Calculated properties

When L12 TiPd3 in Pm-3m (-0.75% biaxial strain in the (111) plane) is calculated with OFR2, the theoretical bandgap is 0.0 eV.

When YNbGa in P4/nmm, no. 129 (lattice fixed to that of YNbSi) is calculated with DFT (r2SCAN), the ρ(300 K) is 26 micro-ohm cm.

When Cs2LiYI6 in Fm-3m is calculated with DFT (LDA) (remark: without LO-TO splitting), the highest-frequency Γ mode without LO–TO splitting is 228 cm-1.

We ran DFT-PBEsol on W2TiMoSi4 in Pm, no. 6 and found that its average DOS within approximately ±0.2 eV of the Fermi level is 0.512 states/eV per atom, its shear modulus (VRH average) is 113.0 GPa, its aggregate Young's modulus Y (VRH) is 289.3 GPa, its isotropic Poisson ratio (VRH) is 0.280, its polycrystalline longitudinal sound velocity is 6.332 km/s and its aggregate shear-wave velocity VS is 3.502 km/s.